{"compound": "rhombohedral Ba2CuO2Br", "space_group": "No. 166", "system": "hole carriers", "method": "r2SCAN + spin-orbit coupling", "remark": "The holes are so heavy that they may hop rather than move in bands, which the calculation assumes", "S (600 K, doping 1e+18 cm⁻³) [μV/K]": 863, "S (600 K, doping 1e+19 cm⁻³) [μV/K]": 665, "S (600 K, doping 1e+20 cm⁻³) [μV/K]": 466, "S (600 K, doping 1e+21 cm⁻³) [μV/K]": 266}
{"compound": "WSe2", "space_group": "P-6m2", "method": "r2SCAN+rVV10 and r2SCAN", "Froehlich coupling parameter of the electron polaron": 0.015, "electron polaron stabilization energy [meV]": 0.47, "effective mass of the electron polaron [m₀]": 0.58, "hole Fröhlich coupling constant": 0.021, "stabilisation energy of the hole polaron [meV]": 0.65, "hole effective mass including the polaron correction [m₀]": 1.1}
{"compound": "Au2Ga2SeS3", "space_group": "C2", "method": "r2SCAN meta-GGA", "remark": "signs depend on the cell's orientation", "second-harmonic generation coefficient d23 [pm/V]": -30.4, "second-harmonic generation coefficient d16 [pm/V]": 16.1, "second-harmonic generation coefficient d22 [pm/V]": -14.7, "second-harmonic generation coefficient d14 [pm/V]": -13.9}
{"compound": "FeSb2F8", "space_group": "P-1", "method": "r2SCAN+U+rVV10 and HSE06", "high-frequency dielectric constant": 2.72, "ε_ion": 8.82, "optical refractive index": 1.65, "birefringence": 0.093, "below-gap reflectance": 0.060, "electronic polarizability αe [Å³ per formula unit]": 13.8}